Simulation summary

Task: estimate the HSE06 result for Al on Si's site next to C on Si's site in α-quartz SiO2 (space group P3221) (charge +1, spin 1, about C1 symmetry, nucleus: O with 1 Si at 1.60 Å and 1 Al at 1.68 Å, 5.17 Å from the atom with the most spin).
Answer: principal ¹⁷O hyperfine value (smallest in size) 4.11 MHz, principal ¹⁷O hyperfine value (middle in size) 4.27 MHz, principal ¹⁷O hyperfine value (largest in size) -16.6 MHz and core-polarization part of the isotropic ¹⁷O hyperfine coupling 5.77 MHz

Task: estimate the HSE06 result for substitutional Al on the Hf site in polar orthorhombic hafnia (space group Pca21) (charge +1, spin 1, about C1 symmetry, nucleus: O with 1 Al at 2.02 Å and 2 Hf at 2.16 to 2.31 Å, with the most spin, mean of 2 alike) (remark: a lower, rearranged state exists; the electron may be partly the host's own).
Answer: principal ¹⁷O hyperfine value (smallest in size) 35.8 MHz, principal ¹⁷O hyperfine value (middle in size) 37.1 MHz, principal ¹⁷O hyperfine value (largest in size) -147 MHz and core-polarization part of the isotropic ¹⁷O hyperfine coupling 52.7 MHz